DFT results

- surface-hydroxylated m-HfO2(-111) (2.3 OH_t and 2.3 OH_br per nm²), C atom (bonded to 2 H and 2 C; 2.0 Å above the adsorbate-free surface's top heavy atom) of intact adsorbed HexSH, at a coverage of 0.76/nm²: r²SCAN ΔSCF on r²SCAN+rVV10 geometries (remark: its lab check passed, but had no case like this) BE(C 1s) relative to E_vac of the surface prior to adsorption (single-line experimental calibration) 290.23 eV